Computed values

[r²SCAN] Al2NiCo4Ru (No. 166): total magnetic moment per atom = 1.00 μB/atom
[r²SCAN] Ga3InN3Sb (No. 8): density of states within about 0.2 eV of the Fermi energy = 0.171 states/eV per atom
[HSE06] Sn2Pb5Te7 (No. 71), Immm ordered phase, 29% dissimilar pairs: theoretical band gap = 0.84 eV
[PBEsol] Cu2Hf (No. 139): density of states within about 0.2 eV of the Fermi energy = 0.480 states/eV per atom, avg. Fermi velocity vF = 2.667 10⁵ m/s